Simulation summary

Pa$_2$CuO$_6$ (space group Cmce)
functional: DFT (r2SCAN)
average potential for lithium uptake down to 0.05 V: 0.62 V
Li storage capacity down to 0.05 V: 517 mAh/g
volume expansion on discharge to 0.05 V vs. Li metal: 86 %

trirutile VTa$_2$O$_6$
functional: r2SCAN+rVV10
average potential for lithium uptake down to 0.05 V: 0.76 V
Li storage capacity down to 0.05 V: 632 mAh/g
volume expansion on discharge to 0.05 V vs. Li metal: 86 %

ThCrS$_3$ (space group P2$_1$/m)
functional: DFT (r2SCAN)
average potential for lithium uptake down to 0.05 V: 0.80 V
Li storage capacity down to 0.05 V: 423 mAh/g
volume expansion on discharge to 0.05 V vs. Li metal: 75 %

ScLaS$_3$ (space group Pnma)
functional: r2SCAN+rVV10
average potential for lithium uptake down to 0.05 V: 0.48 V
Li storage capacity down to 0.05 V: 383 mAh/g
volume expansion on discharge to 0.05 V vs. Li metal: 47 %

Hf$_4$Cr$_3$S$_8$ (space group C2/m)
functional: DFT (r2SCAN)
average potential for lithium uptake down to 0.05 V: 0.91 V
Li storage capacity down to 0.05 V: 381 mAh/g
volume expansion on discharge to 0.05 V vs. Li metal: 86 %